Simulation summary

gas-phase ion-pair formation e⁻ + Sn(vinyl)4 → Sn(vinyl)3⁺ + C2H3⁻ + e⁻ / PBE0-D3(BJ)//ωB97X-D3(BJ) (remark: not checked against measurements) / thermochemical threshold energy at 0 K: 8.78 eV
gas-phase reaction Al(iPr-amd)I2 → Al(CH3)I2 + CH3CH(CH3)NC(CH3)NCHCH3, iPr-amd: N,N'-diisopropylacetamidinate / optB88-vdW//PBE0-D3(BJ) (remark: not checked against measurements) / reaction enthalpy at 298 K: 270.6 kJ/mol
hydroxylated m-HfO2(-111) slab with 2.3 singly coordinated and 2.3 bridge-bonded OH groups per nm² of surface, Hf atom (in C7H11HfN; bonded to N and 5 C, and to 4 O of the surface) of the adsorbed product of the step O-H* + O-Hf(C5H5)(NMe2)2* → (O)2Hf(C5H5)(NMe2)* + HNMe2 (earlier: HfCp(NMe2)3 binds at O-H and loses NMe2 as HNMe2), adsorption density 0.76 nm⁻² / r2SCAN ΔSCF on r2SCAN+rVV10 geometries (remark: its lab check passed, but had no case like this; its calibration, in a metal, may not carry over; the product may have lower forms; less sure for a transition metal in a compound) / core-level Hf 4f7/2 binding energy (from the vacuum level of the adsorbate-free surface, calibrated to one measured line): 20.84 eV
α-cristobalite SiO2(101) with 4.9 single silanols per nm², after adsorbing 0.6 HF per nm², 1.63 nm² cell / r2SCAN+rVV10 / highest occupied level of the slab (relative to vacuum): -8.17 eV / lowest unoccupied level of the slab (relative to vacuum): -1.69 eV
aluminum antimonide (F-43m), inclusion of four hexagonally stacked layers on (111), two interfaces together, periodic repeat of 57 Å / TASK on r2SCAN geometries (remark: not checked against measurements; a shift away from the gap comes only from the repetition) / calculated band gap narrowing: 0.026 eV / valence band edge relative to the perfect crystal's: 0.047 eV / conduction band edge relative to the perfect crystal's: 0.021 eV
Si-terminated MnP-type NiSi(001) with one adsorbed N atom per cell, cut with its top layer 0.59 Å above the next (Ni) layer, 103 Å² surface cell / r2SCAN + Boltzmann transport (remark: this method missed its lab check on pure metals; the bare face reconstructs in this cell) / diffuseness 1 - p of electron scattering (share of drift momentum lost, 0 if specular): 0.718 / added resistivity times thickness per surface of a thick film (averaged over current directions): 12.70 μΩ cm nm / added resistivity times thickness per surface of a thick film (current along [010]): 18.53 μΩ cm nm / added resistivity times thickness per surface of a thick film (current along [100]): 6.94 μΩ cm nm / diffuse-scattering cross-section per defect: 30.0 Å² / rise in resistivity times thickness over the clean surface's, scaled to one defect per nm²: 5.31 μΩ cm nm
non-crystalline Al2O3 with 7.2 F atoms per square nanometre, reaction Al* + 3 F* + 2 CH3OH(g) → Al vacancy + AlF(OCH3)2(g) + 2 HF(g) at a top Al atom (originally bonded to 2 O and 2 F), periodic surface cell, 1.11 nm² in area / rev-vdW-DF2//r2SCAN+rVV10 (remark: r2SCAN+rVV10 missed its lab check on which materials etch; one patch of a glass that a learned potential made; the surface is metastable, as it has a lower form) / overall reaction energy per atom removed: 3.72 eV
atomic Br adsorbed on Al/Sc-terminated Al3Sc(111) / detailed balance with unit sticking on RPBE//rev-vdW-DF2 (remark: the same calculation in rev-vdW-DF2 missed its lab check on binding energies) / log10 of the desorption rate constant in s⁻¹ (200 °C): -18.0 / log10 of the desorption rate constant in s⁻¹ (300 °C): -12.4 / log10 of the desorption rate constant in s⁻¹ (400 °C): -8.6
the transition state for diffusion of N into the W(110) surface, the most weakly bound atom of an adsorbed layer of 5.3 N atoms/nm² (3 per cell), with the others left on the surface, between its most stable site up to 2.15 Å deep and that 2.15 to 4.3 Å deep / rev-vdW-DF2 / largest displacement of a host atom (in the cell, from all its N atoms together): 0.28 Å / strain energy of the host lattice (in the cell, from all its N atoms together): 2.10 eV
gaseous dichlorobis(cyclopentadienyl)zirconium (ZrCp2Cl2), Zr atom (bonded to 2 Cl and 10 C), molecule in vacuo / PBEsol ΔSCF on r2SCAN+rVV10 geometries (remark: its lab check passed, but lacked some of these elements; less sure for a transition metal in a compound) / core-level Zr 3d5/2 binding-energy shift (relative to Zr bonded to 4 Cl in gaseous ZrCl4): -2.06 eV
free pair of neutral cadmium and osmium atoms, for the lowest-energy unrestricted determinant found / scalar-relativistic r2SCAN / net number of unpaired spins (2 Å apart): 4 / net number of unpaired spins (2.2 Å apart): 4 / net number of unpaired spins (2.4 Å apart): 4 / net number of unpaired spins (2.6 Å apart): 4
gas-phase electron-impact dissociative ionization e + SiClBrI2 → SiClI2⁺ + Br + 2e / r2SCAN-D4//ωB97X-D3(BJ) (remark: not checked against measurements) / thermochemical threshold energy at 0 K: 11.06 eV
thermal ALD of Mo on Mo(110) from MoI4, then NH3, doses: 10 Pa for 2 s then 100 Pa for 10 s, with 5 s purges / a mean-field microkinetic model on r2SCAN+rVV10//rev-vdW-DF2 (worse than guessing on published processes) (remark: this model missed its lab check; unlimited, CVD-like growth from an endless supply of gas, with solid MoN favoured) / net Mo growth per cycle (400 °C): 1.4 atoms/nm²
free pair of neutral antimony and mercury atoms, lowest-lying state found, measured from the free-atom dissociation limit / scalar-relativistic PBE0 (remark: not checked against measurements) / interaction energy (2.6 Å apart): 0.225 eV / interaction energy (2.8 Å apart): -0.011 eV / interaction energy (3 Å apart): -0.086 eV
gallium- and scandium-doped Pca2_1 Hf0.5Zr0.5O2 with the two dopants on 3.12% and 3.12% of the cation sites respectively and 1.56% of the O sites vacant for charge compensation, unstressed, one Hf15Zr15GaScO63 SQS, uniform polarization inversion, SA-type oxygen displacement across the cation planes, Pbcm structure on the path / r2SCAN+rVV10 (remark: this method missed its lab check; real films switch at far lower fields) / intrinsic coercive field from the path's steepest slope (forward): 15.1 MV/cm / intrinsic coercive field from the path's steepest slope (backward): 15.3 MV/cm
one Ta atom filling a single Co vacancy 3.8 Å beneath the Si-terminated (111) facet of CoSi2, relaxed Ta position: off-site / RPBE on rescaled rev-vdW-DF2 geometries (remark: the same calculation in rev-vdW-DF2 missed its lab check on pure metals; the thin clean slab is slightly more stable with its upper planes slid) / substitution energy (Ta taken from solid Ta, Co returned to ferromagnetic solid Co): 2.15 eV